Calculated properties

At the rev-vdW-DF2 level, cyclo-CCH(O)CH₂CH₂CCHCHCH₂_ads at the Rh(100) surface shows a shortest adsorbate-to-substrate O–Rh bond distance of 2.08 Å, a shortest adsorbate-to-substrate C–Rh bond distance of 2.02 Å, an adsorbate O–C bond length of 1.44 Å and a longest C–C bond in the adsorbed species of 1.55 Å.